DFT results

hydroxylated monoclinic ZrO2(-111) facet bearing 4.5 bridging OH groups per square nanometer, reaction Zr(NMe2)4 → Zr(NMe2)3* + NMe2* (Zr(NMe2)4 = tetrakis(dimethylamido)zirconium) at a full inhibitor layer of aniline (bound by aniline + OH* → C6H6N* + H2O; 2.3 per nm²), less one molecule per cell,, 1.33 nm² supercell by r2SCAN+rVV10 -> d(Zr–O) of the reacting pair at the TS 2.08 angstrom, shorter of the two N-Zr distances involved in the reaction at the transition state 2.47 angstrom, longer of the two N-Zr distances involved in the reaction at the transition state 2.75 angstrom